Calculated properties

## PbSrTe2 in #166, (11-20) surface plane, film thickness 9.4 Å
GGA-PBE results
specific surface energy: 0.37 J/m^2

## Be2CdTe4Zn in #8
r²SCAN results
harmonic mean of the directional hole effective masses: 0.306 m₀

## monoclinic InSe, 2D sheet, 4 monolayers
PBE+D3 results
computed min. direct gap: 1.352 eV
experimental value: bulk InSe (layered): smallest direct gap 1.42 eV (optical)

## Bi2S3, phosphorus-for-sulfur substitution (3-fold site) in a sheet, x_P = 4.76%
PBE+D3(BJ) results
net magnetic moment of the simulation cell (spin only): 1 μ_B
largest single-site spin moment (m_max): 0.129 μ_B

## zinc-blende CdTe in F-43m, (110) surface, 13.8 Å film
r²SCAN results
CBM depth below vacuum: 3.76 eV
experimental value: CdTe (F-43m): electron affinity 4.28 eV (p-type)

## Ge2MoO6Si, 2D sheet
GGA-PBE results
remark: doubtful: it includes the strain energy of another functional's geometry
ΔE_mix vs. isostructural 2D GeMoO3 and 2D GeSiO3: 136.3 meV per atom

## SrBiTe2F, neutral Bi-on-Sr antisite in a sheet, 20-atom cell
GGA-PBEsol results
remark: doubtful: the k-mesh, or the interpolation on it, may be too coarse
thickness between the outermost atoms: 12.83 angstrom
avg. 1NN radial relaxation around the defect (+ outward, − inward): 0.162 angstrom
max. displacement of host atoms: 0.333 angstrom

## MnNiSeTe in #156, (11-20) surface plane, film thickness 5.8 Å
r²SCAN results
remark: doubtful: it includes the strain energy of another functional's geometry
specific surface energy: 0.52 J/m^2

## In2AlN3, (100) film, about 10 Å thick (on the ordered crystal's own axes), with Sb for the outermost In
revTPSS results
computed min. direct gap: 1.869 eV

## AsGaInP in #160, neutral indium self-interstitial, 28-atom simulation cell, with respect to the elemental phases
LDA results
remark: doubtful
defect formation energy: 2.04 eV

## AsIr2S2Sb in #4, (001) surface plane, film thickness 11.8 Å
PBE0@PBE results
CBM depth below vacuum: 4.15 eV

## WC-type NTa, selenium-for-nitrogen substitution, 1-in-18 replacement
r²SCAN results
DOS near EF (about ±0.4 eV): 0.076 states/eV per atom